First-principles data

According to DFT (PBE), ordered Mg₀.₂₅Cd₀.₂₅Zn₀.₅O (No. 156) (biaxial ε_∥ = -1.5%, (0001) plane) has an effective mass of electrons of 0.15 m_e.

According to SCAN, Zn₂TlNaF₆ (No. 25) (pressurized to 5 GPa) has an effective mass of electrons of 0.59 m_e.

At the r2SCAN meta-GGA level, perovskite ZnNaF₃ (biaxial ε_∥ = +1.5%, (001) plane) shows an effective mass of electrons of 0.50 m_e.

At the PW91 level, BiAlO3 (R3m) (+1.5% uniaxial strain along [11-20], other dimensions held) (remark: doubtful) shows an effective mass of electrons of 0.33 m_e.

According to LDA (VWN), zinc-blende SnC has an effective mass of electrons of 0.08 m_e.

According to TPSS, Cd2Ta2O7 (Fd-3m) has an effective mass of electrons of 0.31 m_e.

At the r2SCAN meta-GGA level, Sn₂HfSiO₈ (No. 47) (biaxial ε_∥ = -2%, (001) plane) shows an effective mass of electrons of 0.35 m_e.

At the DFT (PBE) level, ordered Mg₀.₃₇₅Cd₀.₃₇₅Zn₀.₂₅S (No. 12) (remark: doubtful) shows an effective mass of electrons of 0.28 m_e.